DFT results

According to PBEsol ΔSCF on r²SCAN+rVV10 geometries, a surface Al atom (bonded to 3 O, and to N of the adsorbate; 0.3 Å above the adsorbate-free surface's top heavy atom) beside the adsorbed product of the step SiMe2(NMe2)2 → SiMe2(NMe2)* + NMe2* on bare α-Al2O3(0001) (coverage 0.73 per nm²) (remark: its lab check passed, but had no case like this; its calibration, in a metal, may not carry over; the product may have lower forms) has an EB(Al 2p3/2) (adsorbate-free surface E_vac = 0, calibrated to one experimental line) of 78.10 eV.